First-principles data

Ag2MgSiO4 in C2/m by DFT (PBEsol) → formation energy -1.77 eV/atom
ordered InSi0.5Ge0.5S3 in #8 by MACE-MPA-0+D3(BJ) (machine-learned potential) → formation energy -0.56 eV/atom